Computed values

monoclinic barium lead chloride (BaPbCl₄) (space group P2₁/m, no. 11)
functional: r2SCAN+rVV10
magnetization M: 0.00 μ_B/atom

orthorhombic intermetallic YPdIn₂ (space group Cmcm, no. 63)
functional: r2SCAN meta-GGA
magnetization M: 0.00 μ_B/atom

orthorhombic titanium chromium boride (TiCrB₄) (space group Immm, no. 71)
functional: r2SCAN meta-GGA
magnetization M: 0.31 μ_B/atom

orthorhombic platinum bromide (PtBr₂) (space group Pnnm, no. 58)
functional: r2SCAN+rVV10
magnetization M: 0.00 μ_B/atom

trigonal RbNa₂Sc(BO₃)₂ (space group P-3m1, no. 164)
functional: BEEF-vdW
magnetization M: 0.00 μ_B/atom

cubic barium iron tantalum oxide (Ba₂FeTaO₆) (space group Fm-3m, no. 225)
functional: r2SCAN meta-GGA
magnetization M: 0.00 μ_B/atom

monoclinic SnBrF (space group P2₁, no. 4)
functional: r2SCAN+rVV10
magnetization M: 0.00 μ_B/atom

rhombohedral calcium nickel oxide (Ca₄NiO₆) (space group R-3c, no. 167)
functional: r2SCAN meta-GGA
magnetization M: 0.00 μ_B/atom

Zn14I2O21 (space group P-3)
functional: r2SCAN meta-GGA
magnetization M: 0.00 μ_B/atom

Na7(HPO4)2(PO4) (space group Pc)
functional: r2SCAN meta-GGA
magnetization M: 0.00 μ_B/atom

antifluorite Mg2Ge (space group Fm-3m)
functional: r2SCAN meta-GGA
magnetization M: 0.00 μ_B/atom

cubic barium nickel palladium hydride (Ba₂NiPdH₆) (space group Fm-3m, no. 225)
functional: r2SCAN meta-GGA
magnetization M: 0.00 μ_B/atom